Simulation summary

| Compound | System | Theory | Remark | Result |
|---|---|---|---|---|
| silanol-terminated SiO2 (α-cristobalite, (101) face) with 4.9 single ≡Si–OH sites per nm² | surface O atom (bonded to Si, and to Si of the adsorbate; 0.4 Å below the adsorbate-free surface's top heavy atom) beside the adsorbed product of the step O-H* + Si(OEt)4 → O-Si(OEt)3* + EtOH, coverage 0.61 per nm² | r2SCAN ΔSCF on r2SCAN+rVV10 geometries | its lab check passed, but had no case like this; the product may have lower forms | binding energy Eb of the oxygen 1s level with respect to the vacuum level of the surface without adsorbates (calibrated to one measured line) 538.03 eV; O 1s binding energy shift relative to the substrate peak 0.06 eV; initial-state part of BE(O 1s) − BE(substrate O 1s) 0.09 eV; O 1s final-state shift vs. the substrate line -0.03 eV |
| bare monoclinic HfO2(-111) | surface O atom (bonded to 2 Hf, and to Si of the adsorbate; 0.2 Å above the adsorbate-free surface's top heavy atom) beside reacted Si2Cl6 (split into Cl4Si2 (on Hf and O) and 2 × Cl (on Hf)), coverage 0.76 per nm² | HSE06 ΔSCF on r2SCAN+rVV10 geometries | its lab check passed, but had no case like this; other products may be lower | binding energy Eb of the oxygen 1s level with respect to the vacuum level of the surface without adsorbates (calibrated to one measured line) 536.86 eV; O 1s binding energy shift relative to the substrate peak 1.38 eV |
| a-Al2O3 (7.2 F/nm²) | surface O atom (bonded to 3 Al, and to Ga of the adsorbate; 2.0 Å below the adsorbate-free surface's top heavy atom) beside intact adsorbed GaMe3, coverage 0.90 per nm² | HSE06 ΔSCF on r2SCAN+rVV10 geometries | its lab check passed, but had no case like this; one small patch, and a learned potential made the glass; the surface is metastable, as it has a lower form; at best metastable, as a reacted form is lower; a bond of the surface opens | binding energy Eb of the oxygen 1s level with respect to the vacuum level of the surface without adsorbates (calibrated to one measured line) 538.64 eV; O 1s binding energy shift relative to the substrate peak 0.92 eV |